Crystal	Symmetry	Functional	Mean longitudinal polar phonon [meV]
tetragonal B₂CS	I-42d	r2SCAN	117
rhombohedral AlN	R3m	r2SCAN	113
orthorhombic CuLaCaSeS₂	Cmcm	r2SCAN	32
hexagonal WTiZnBa₃O₉	P6₃mc	r2SCAN	57
orthorhombic Rb₂S₂	Immm	r2SCAN+rVV10 and r2SCAN	22
orthorhombic HgBaS₂	Pmc2₁	r2SCAN+rVV10 and r2SCAN	24
MgZnSe2	I-42d	r2SCAN+rVV10 and r2SCAN	36
monoclinic BiSrO₃	C2/c	r2SCAN	50
LiYF4	I41/a	r2SCAN	58
trigonal ZrBiSbO₆	P-31c	r2SCAN	57
tetragonal SnZn₂Se₄	I-4	r2SCAN+rVV10 and r2SCAN	25
tetragonal Bi₄Pd₄Zr₃	I-42m	r2SCAN	24